Simulation summary

crystal; theory; remark; ΔE of reaction with adsorbates at infinite separation [eV]
the reaction CH2CC* → CHCC* + H* on Si-terminated C49-TiSi2(021) (axes a < c < b); rev-vdW-DF2; not checked against measurements; -0.19